Computed values

Sn2SSe (No. 166) | PBE | E_form -0.42 eV per atom
TaMnRhAl (No. 216) | PET-OMat-S (machine-learned potential) | E_form -0.57 eV per atom